Calculated properties

InGa5P5Sb (P3m1), -1.2% biaxial strain in the (0001) plane by sX-LDA -> calculated E$_{g}$^dir 0.332 eV, energy difference ΔE with respect to the unstrained lattice 4.004 meV/atom, average in-plane normal stress (+ tensile, − compressive) -2.264 GPa
CuTl$_{3}$P$_{2}$Te$_{2}$ (P$\bar{4}$m2), keeping the CuIn$_{3}$P$_{2}$Te$_{2}$ lattice by PET-OMat-S+D3(BJ) (machine-learned potential) (remark: without LO-TO splitting) -> maximum zone-center phonon frequency (no LO-TO splitting) 294 cm⁻¹